Formula	Space group	Method	Formation enthalpy [eV per atom]
CaRh3Si2	P6/mmm, hexagonal	hybrid DFT (HSE06)	-1.09